DFT results

Within r²SCAN, a BiRu2O7(010) slab (I212121) (remark: perhaps lowered by a distortion) is found to have a γ_surf of 0.39 J m-2.